SrK2I2Cl2 (space group I4/mmm) | hybrid DFT (HSE06) | calculated band gap 4.76 eV
La5AlSn2 (space group I4/mcm) | DFT (r2SCAN) | calculated band gap 0.00 eV
VS2 (space group I-4m2) | DFT (r2SCAN) | calculated band gap 0.00 eV
Gd3GaCl3 (space group Pm-3m) | r2SCAN+rVV10 | calculated band gap 0.00 eV
CuPd4Ni3 (space group C2/m) | DFT (r2SCAN) | calculated band gap 0.00 eV
TlNa2Cl3 (space group Pmc21) | hybrid DFT (HSE06) | calculated band gap 4.09 eV
ordered inverse spinel In2MgO4 (space group P4122) | hybrid DFT (HSE06) | calculated band gap 3.05 eV
orthorhombic Cu6La | DFT (r2SCAN) | calculated band gap 0.00 eV; vs measured: Cu6La (phase not stated): band gap = 0 eV (a metal, no gap)
Ag5Sr6 (space group Immm) | DFT (r2SCAN) | calculated band gap 0.00 eV
FeBr2 (space group C2/m) | hybrid DFT (HSE06) | calculated band gap 3.16 eV
VHTe2 (space group R3m) | r2SCAN+rVV10 | calculated band gap 0.87 eV
VCr3InTe8 (space group R3m) | hybrid DFT (HSE06) | calculated band gap 0.00 eV
Fr4BeBi2 (space group R-3m) | hybrid DFT (HSE06) | calculated band gap 0.76 eV
EuZnAsF (space group P4/nmm) | hybrid DFT (HSE06) | calculated band gap 1.34 eV
FeSi2O6 (space group C2/c) | hybrid DFT (HSE06) | calculated band gap 2.77 eV
In5PdIr4 (space group P4/mmm) | DFT (r2SCAN) | calculated band gap 0.00 eV